We ran transition-state theory on optB88-vdW//r²SCAN+rVV10 on the reaction [C2H5S]* + Mo(CO)6 → [C2H5S]Mo(CO)5* + CO at a full inhibitor layer of ethanethiol (bound by EtSH → C2H5S* + ½ H2; 5.0 per nm²), less one molecule per cell, on bare TiN(100) (1.78 nm² cell, gas at 10 Pa) (remark: not checked against measurements; other bonds change too; with estimated vibrations) and found that its log10 of the back-reaction rate constant in s⁻¹ at 250 °C is 10.2.
When the reaction Ru(tmm)(CO)3 → RuC7H6O3* (in which the surface's O-H bond parts; Ru(tmm)(CO)3 = tricarbonyl(trimethylenemethane)ruthenium) at a full inhibitor layer of (dimethylamino)trimethylsilane (bound by SiMe3(NMe2) + H* → SiC3H9* + C2H7N; 3.1 per nm²) on hydroxylated monoclinic HfO2(-111), with 2.3 terminal OH and 2.3 bridging OH per nm² (1.31 nm² cell, gas at 10 Pa) is calculated with transition-state theory on optB88-vdW//r²SCAN+rVV10 (remark: not checked against measurements; a higher saddle may lie on the way; other bonds change too; with estimated vibrations), the log10 of the back-reaction rate constant in s⁻¹ at 250 °C is 10.3.
When the reaction HfCl4 → HfCl3* + Cl* at a full inhibitor layer of butyltrihydroxysilane (bound by Si(nBu)(OH)3 → SiC4H11O3* + ½ H2; 5.4 per nm²) on bare Cu(111) (1.48 nm² cell, gas at 10 Pa) is calculated with transition-state theory on optB88-vdW//r²SCAN+rVV10 (remark: not checked against measurements; from a constrained structure, not a true saddle; includes a rearrangement of the surface; other bonds change too; the reference layer relaxed to a lower form; the top may be a constrained point on the way into the layer; with estimated vibrations), the log10 of the back-reaction rate constant in s⁻¹ at 250 °C is 2.8.
When the reaction Mo(NMe2)4 → C8H23MoN4* + H* (by C-H scission; Mo(NMe2)4 = tetrakis(dimethylamido)molybdenum) at a full inhibitor layer of aniline (bound by aniline → C6H6N* + ½ H2; 2.7 per nm²), less one molecule per cell, on bare W(110) (1.48 nm² cell, gas at 10 Pa) is calculated with transition-state theory on rev-vdW-DF2//r²SCAN+rVV10 (remark: not checked against measurements; an unconfirmed saddle; with estimated vibrations), the log10 of the back-reaction rate constant in s⁻¹ at 250 °C is 0.2 and the log10 of the probability of reaction per gas-surface collision at 250 °C is -8.2.